{"formula": "Zr5AlSn3", "sg": "P63/mcm, no. 193", "case": "cell and coordinates from the r²SCAN meta-GGA", "xc": "PBEsol + Boltzmann transport with a constant mean free path", "remark": "not checked against measurements", "transverse orbital magnetoresistance Δρ/ρ (averaged over three axes, with field times mean free path at 100 T nm) [%]": 4.8, "transverse orbital magnetoresistance Δρ/ρ (averaged over three axes, with field times mean free path at 1000 T nm) [%]": 93, "longitudinal orbital magnetoresistance Δρ/ρ (averaged over three axes, with field times mean free path at 100 T nm) [%]": 2.1, "longitudinal orbital magnetoresistance Δρ/ρ (averaged over three axes, with field times mean free path at 1000 T nm) [%]": 29}
{"formula": "Ca2Ni12As7", "sg": "P-6, no. 174", "case": "cell and coordinates from the r²SCAN meta-GGA", "xc": "r²SCAN + spin-orbit coupling + Boltzmann transport with a constant mean free path", "remark": "not checked against measurements", "transverse orbital magnetoresistance Δρ/ρ (averaged over three axes, with field times mean free path at 100 T nm) [%]": 2.7, "transverse orbital magnetoresistance Δρ/ρ (averaged over three axes, with field times mean free path at 1000 T nm) [%]": 78, "longitudinal orbital magnetoresistance Δρ/ρ (averaged over three axes, with field times mean free path at 100 T nm) [%]": 1.5, "longitudinal orbital magnetoresistance Δρ/ρ (averaged over three axes, with field times mean free path at 1000 T nm) [%]": 30}
{"formula": "CuAuSn", "sg": "I4/mmm, no. 139", "case": "cell and coordinates from the r²SCAN meta-GGA", "xc": "HSE06 + Boltzmann transport with a constant mean free path", "remark": "not checked against measurements", "transverse orbital magnetoresistance Δρ/ρ (averaged over three axes, with field times mean free path at 100 T nm) [%]": 2.0, "transverse orbital magnetoresistance Δρ/ρ (averaged over three axes, with field times mean free path at 1000 T nm) [%]": 40, "longitudinal orbital magnetoresistance Δρ/ρ (averaged over three axes, with field times mean free path at 100 T nm) [%]": 0.68, "longitudinal orbital magnetoresistance Δρ/ρ (averaged over three axes, with field times mean free path at 1000 T nm) [%]": 12}
{"formula": "B2 ruthenium aluminide", "sg": "Pm-3m, no. 221", "case": "cell and coordinates from the r²SCAN meta-GGA", "xc": "r²SCAN + Boltzmann transport with a constant mean free path", "remark": "not checked against measurements", "transverse orbital magnetoresistance Δρ/ρ (averaged over three axes, with field times mean free path at 100 T nm) [%]": 0.44, "transverse orbital magnetoresistance Δρ/ρ (averaged over three axes, with field times mean free path at 1000 T nm) [%]": 14, "longitudinal orbital magnetoresistance Δρ/ρ (averaged over three axes, with field times mean free path at 100 T nm) [%]": 0.11, "longitudinal orbital magnetoresistance Δρ/ρ (averaged over three axes, with field times mean free path at 1000 T nm) [%]": 2.3}
{"formula": "MoPt", "sg": "Pmma", "case": "r2SCAN structure, axes b < a < c", "xc": "r²SCAN + spin-orbit coupling + Boltzmann transport with a constant mean free path", "remark": "not checked against measurements", "transverse orbital magnetoresistance Δρ/ρ (averaged over three axes, with field times mean free path at 100 T nm) [%]": 0.71, "transverse orbital magnetoresistance Δρ/ρ (averaged over three axes, with field times mean free path at 1000 T nm) [%]": 26, "longitudinal orbital magnetoresistance Δρ/ρ (averaged over three axes, with field times mean free path at 100 T nm) [%]": 0.21, "longitudinal orbital magnetoresistance Δρ/ρ (averaged over three axes, with field times mean free path at 1000 T nm) [%]": 5.4}
{"formula": "RhIn3", "sg": "P42/mnm, no. 136", "case": "cell and coordinates from the r²SCAN meta-GGA", "xc": "r²SCAN + spin-orbit coupling + Boltzmann transport with a constant mean free path", "remark": "not checked against measurements", "transverse orbital magnetoresistance Δρ/ρ (averaged over three axes, with field times mean free path at 100 T nm) [%]": 2.6, "transverse orbital magnetoresistance Δρ/ρ (averaged over three axes, with field times mean free path at 1000 T nm) [%]": 85, "longitudinal orbital magnetoresistance Δρ/ρ (averaged over three axes, with field times mean free path at 100 T nm) [%]": 1.6, "longitudinal orbital magnetoresistance Δρ/ρ (averaged over three axes, with field times mean free path at 1000 T nm) [%]": 35}
{"formula": "BaGa2H2", "sg": "P-3m1, no. 164", "case": "cell and coordinates from the r²SCAN meta-GGA", "xc": "LAK + Boltzmann transport with a constant mean free path", "remark": "not checked against measurements; its Fermi surface is small, so slight doping could change this greatly", "transverse orbital magnetoresistance Δρ/ρ (averaged over three axes, with field times mean free path at 100 T nm) [%]": 3.8, "transverse orbital magnetoresistance Δρ/ρ (averaged over three axes, with field times mean free path at 1000 T nm) [%]": 200, "longitudinal orbital magnetoresistance Δρ/ρ (averaged over three axes, with field times mean free path at 100 T nm) [%]": 0.94, "longitudinal orbital magnetoresistance Δρ/ρ (averaged over three axes, with field times mean free path at 1000 T nm) [%]": 21}
{"formula": "WBe12", "sg": "I4/mmm, no. 139", "case": "cell and coordinates from the r²SCAN meta-GGA", "xc": "LAK + Boltzmann transport with a constant mean free path", "remark": "not checked against measurements", "transverse orbital magnetoresistance Δρ/ρ (averaged over three axes, with field times mean free path at 100 T nm) [%]": 3.4, "transverse orbital magnetoresistance Δρ/ρ (averaged over three axes, with field times mean free path at 1000 T nm) [%]": 76, "longitudinal orbital magnetoresistance Δρ/ρ (averaged over three axes, with field times mean free path at 100 T nm) [%]": 1.4, "longitudinal orbital magnetoresistance Δρ/ρ (averaged over three axes, with field times mean free path at 1000 T nm) [%]": 19}